Calculated properties

Ac2MnO2Se2 (#2), neutral V_Ac defect, 28-atom cell by TASK → total spin moment per cell 1 μ_B, largest on-site spin moment 4.529 μ_B
Cd2HgS2Se (#119) by r2SCAN → calculated widest DOS gap near the Fermi level EF 0.723 eV, calculated E_LUMO − E_HOMO 0.723 eV
YPdSn (#157) by HSE06 → average DOS within approximately ±0.4 eV of the Fermi level 0.321 states/eV per atom
HfWN (#156) by r2SCAN → formation energy -0.72 eV per atom
argyrodite Li6PO5Cl, neutral V_Li defect, 52-atom cell, from the pure elements by HSE06 (remark: doubtful: it includes the strain energy of another functional's geometry) → formation energy E_f 4.60 eV
AlB7N4P4 (#8) by r2SCAN+D3(BJ) → a-axis lattice constant 26.66 angstrom, length of lattice vector b 2.611 angstrom, unit-cell edge length c 5.034 angstrom, density ρ 2.693 g cm⁻³, mean nearest-neighbor separation 1.617 angstrom, ∠(a, c) of the conventional cell 95.88 degrees
La2Lu2Co2Sn5 (#8) by HSE06 → average DOS within approximately ±0.4 eV of the Fermi level 0.443 states/eV per atom, mixing energy relative to Lu4Co2Sn5 and La4Co2Sn5 in the C2/m structure 21.96 meV per atom
InNiO3 (#161) by HSE06 → magnetization M 0.20 Bohr magnetons per atom
manganese gallate(110) (#12), 11.5 Å film by r2SCAN+rVV10 (remark: not the ground state) → surface energy σ 1.31 J m⁻²
Sr4HfO6 (#167), neutral V_Sr defect (6-fold site), 44-atom cell by HISS → calculated widest DOS gap near the Fermi level EF 5.263 eV, total spin moment per cell 2 μ_B, largest on-site spin moment 0.335 μ_B
Ta4AlSi (I422), (100) surface, 6.2 Å film by HSE12s (remark: doubtful: it includes the strain energy of another functional's geometry) → surface energy σ 3.40 J m⁻²
TiCoSi (#189), Ag_Ti defect, 1 in 9 by MACE-MPA-0 (machine-learned potential) → substitution energy E_sub 2.63 eV
ScInGaN3 (#8), Ti_Sc defect (site 1 of 2), 1 in 6 by HSE06 → calculated widest DOS gap near the Fermi level EF 2.326 eV, calculated E_LUMO − E_HOMO 0.000 eV
SnTeS4, neutral V_Te defect in a sheet, 36-atom cell by PBEsol → electron work function 6.09 eV
Co3Ag2Cu2 (#107) by HSE06 (remark: doubtful: it includes the strain energy of another functional's geometry) → formation energy 0.16 eV per atom
Ta2V2CN3(11-20) (#156), 6.2 Å film by r2SCAN → electron work function 4.22 eV